DFT results

Calculations on Al2ScLa (space group P4/mmm, no. 123) with r2SCAN meta-GGA yield a principal EFG component Vzz at the La site of -8.81 ×10²¹ V/m², a La quadrupolar asymmetry parameter ηQ of 0.00, a La NQCC (absolute value) of 43.9 MHz, a highest-frequency La NQR line of 9.41 MHz, a principal EFG component Vzz at the Sc site of 1.36 ×10²¹ V/m² and a Sc quadrupolar asymmetry parameter ηQ of 0.00.
With r2SCAN meta-GGA, we obtain for AlPt2Ca (space group P63/mmc, no. 194) a L* of 74, a redness (a*) of 6, a yellowness (b*) of -3 and a chroma (C*ab) of 7.
Calculations on InCuTb (space group P-62m, no. 189) with r2SCAN meta-GGA yield an absorptive part of the interband relative permittivity at 3 eV of 13 and an absorptive part of the interband relative permittivity at 5 eV of 6.6.
Calculations on Zr5CSb3 (space group P63/mcm, no. 193) with r2SCAN meta-GGA yield a per-atom electron population of the occupied Sb(5p) states of 3.5 and an occupied Sb 5p band centre relative to EF of -4.05 eV.